With LDA, we obtain for arsenic monosulfide in Cmc21, no. 36 (at 4.5 GPa) (remark: doubtful: it includes the strain energy of another functional's geometry) a ΔH relative to C2/c of 93.48 meV atom⁻¹.